Computed values

HSE06 ΔSCF on r²SCAN geometries predicts that a metal with a share of the trapped electrons at interstitial H (charge -1; with two electrons trapped on metals) in amorphous indium-zinc oxide (1:2 In:Zn) (remark: not checked against measurements; a learned potential made the glass; most sites may ionize in a larger cell; most sites are probably less stable than at charge +1) has a scatter (1σ) of the core-level Zn 2p binding-energy shift (over 4 sites where that is Zn) of 0.28 eV.

HSE06 ΔSCF on r²SCAN geometries gives the nearest metal to an H on metal at interstitial H (charge -1) in amorphous InGaZnO4 of low density (5.24 g/cm³) (remark: not checked against measurements; a learned potential made the glass; some sites aren't minima in HSE06; some sites include a lasting rearrangement of the glass; most sites probably have a lower form) a scatter (1σ) of the core-level Zn 2p binding-energy shift (over 12 sites where that is Zn) of 0.33 eV.

LAK ΔSCF on r²SCAN geometries predicts that the metal atom (of those within 4 Å) whose 1s level changes most at interstitial H (charge +1) in a-In–Ga–Zn–O with cation ratio In:Ga:Zn = 3:1:2 (remark: not checked against measurements; a learned potential made the glass; some sites include a lasting rearrangement of the glass) has a scatter (1σ) of the core-level Zn 2p binding-energy shift (over 6 sites where that is Zn) of 0.44 eV.

HSE06 ΔSCF on r²SCAN geometries predicts that the nearest metal to an H on metal at interstitial H (charge -1) in amorphous Ga-Zn oxide (Ga:Zn = 1:5) (remark: not checked against measurements; a learned potential made the glass; some sites include a lasting rearrangement of the glass; most sites probably have a lower form) has a scatter (1σ) of the core-level Zn 2p binding-energy shift (over 7 sites where that is Zn) of 0.22 eV.

LAK ΔSCF on r²SCAN geometries gives the nearest metal to an H on metal at an O vacancy holding one H (charge -1; with two electrons trapped on metals) in amorphous In-Ga-Zn oxide (In:Ga:Zn = 1:1:2) (remark: not checked against measurements; a learned potential made the glass; most sites may ionize in a larger cell; most sites include a lasting rearrangement of the glass; most sites are probably less stable than at charge +1) a scatter (1σ) of the core-level Zn 2p binding-energy shift (over 7 sites where that is Zn) of 0.33 eV.

LAK ΔSCF on r²SCAN geometries predicts that the nearest metal to an H on metal at an O vacancy holding one H (charge +1) in amorphous gallium-zinc oxide (1:1 Ga:Zn) (remark: not checked against measurements; a learned potential made the glass; some sites include a lasting rearrangement of the glass) has a scatter (1σ) of the core-level Zn 2p binding-energy shift (over 4 sites where that is Zn) of 0.14 eV.

r²SCAN ΔSCF predicts that the nearest metal to an H on metal at an O vacancy holding one H (charge +1) in a-In–Ga–Zn–O with cation ratio In:Ga:Zn = 2:1:2 (remark: not checked against measurements; a learned potential made the glass; some sites include a lasting rearrangement of the glass) has a scatter (1σ) of the core-level Zn 2p binding-energy shift (over 4 sites where that is Zn) of 0.28 eV.